r2SCAN meta-GGA gives Sr3Pd2Ga9 in Immm a Poisson's ratio σ of 0.19, a bulk modulus under hydrostatic loading of 46.9 GPa and a universal anisotropy index A^U of 0.76.